First-principles data

With r2SCAN+rVV10, we obtain for Pm-3m LuPd(110) on P-6m2 TaN(10-10) a work of separation of 2.56 J/m², a shortest distance across of 2.18 Å and a contact potential of -1.96 eV. With r2SCAN+rVV10, we obtain for AgGaSe2(101) [I-42d] covered by Sn(100) [I41/amd] (remark: this method failed a lab check: work of separation) a work of separation of 0.66 J/m². With r2SCAN+rVV10, we obtain for the Sb(0001)/B-terminated NbB2(0001) interface a work of separation of 0.92 J/m², a work of adhesion (at most twice the metal's surface energy) of 0.60 J/m², a contact angle of 0 degrees and a spacing of 2.31 Å. Calculations on Ag2GeS3(100) [Cmc21] covered by Nb2AlC(10-10) [P63/mmc] with r2SCAN+rVV10 (remark: this method failed a lab check: work of separation) yield a work of separation of 1.15 J/m². Calculations on GaGeTe(0001) [R-3m] covered by K2Se(111) [Fm-3m] with r2SCAN+rVV10 yield a work of separation of 0.18 J/m², a shortest distance across of 3.49 Å and an interface dipole of -0.71 eV. Calculations on the CuPd(110)/MoO2(010) interface with r2SCAN+rVV10 yield a work of separation of 1.01 J/m², a work of adhesion (at most twice the metal's surface energy) of 1.01 J/m², a contact angle of 119 degrees and a spacing of 1.82 Å. Calculations on MgAl2O4(110) [Fd-3m] covered by FePt(001) [P4/mmm] with r2SCAN+rVV10 (remark: this method failed a lab check: work of separation) yield a work of separation of 1.61 J/m². With r2SCAN+rVV10, we obtain for MgGeO3(110) [C2/c] covered by NbN(10-10) [P-6m2] (remark: this method failed a lab check: work of separation) a work of separation of 0.75 J/m². With r2SCAN+rVV10, we obtain for I4/mmm Hf3Te2(001) on F-43m ZnTe(110) (remark: this method failed a lab check: work of separation) a work of separation of 0.24 J/m². With r2SCAN+rVV10, we obtain for TiPtGe(110) [F-43m] covered by TlBiS2(10-14) [R-3m] a work of separation of 1.76 J/m², a shortest distance across of 2.29 Å and an interface dipole of 0.16 eV. With r2SCAN+rVV10, we obtain for Ru4Si3(001) [Pnma] covered by PrMg2(111) [Fd-3m] a work of separation of 3.18 J/m², a shortest distance across of 2.58 Å and a contact potential of -1.32 eV. With r2SCAN+rVV10, we obtain for CdSnP2(110) [I-42d] covered by BeTe(110) [F-43m] a work of separation of 1.41 J/m², a shortest distance across of 2.11 Å and an interface dipole of 0.00 eV. Calculations on R-3m Ba2NF(0001) on R-3c Al2O3(0001) with r2SCAN+rVV10 yield a work of separation of 1.53 J/m², a shortest distance across of 1.72 Å and an interface dipole of -0.57 eV. Calculations on Sb2Te3(0001) [R-3m] covered by CdZnTe2(100) [P-4m2] [zincblende (110)] with r2SCAN+rVV10 yield a work of separation of 0.20 J/m², a shortest distance across of 3.26 Å and an interface dipole of 0.16 eV. With r2SCAN+rVV10, we obtain for TiP2S6(100) [Fdd2] covered by ZnS(100) [F-43m] a work of separation of 0.17 J/m², a shortest distance across of 2.43 Å and an interface dipole of 0.58 eV. Calculations on I4/mmm HfH2(101) on I4/mcm Mo2B(211) with r2SCAN+rVV10 yield a work of separation of 3.83 J/m², a shortest distance across of 1.86 Å and a contact potential of -1.02 eV.